Simulation summary

Q: What does r2SCAN+U give for FeF3 in P42/mnm?
A: The G is 21 GPa and the Young's modulus is 55 GPa.

Task: estimate the r2SCANh result for spinel Co$_{3}$O$_{4}$.
Answer: electronic band gap (r2SCANh hybrid meta-GGA) 2.64 eV and minimum direct gap minus fundamental gap from r2SCANh 0.06 eV

Task: estimate the r2SCAN result for monoclinic Gd$_{2}$SiO$_{5}$.
Answer: G 58 GPa and Young's modulus 152 GPa

Q: What does r2SCAN+rVV10 give for the (121) surface of HgZnSn2Sb4 in I-4?
A: The surface energy is 0.55 J/m².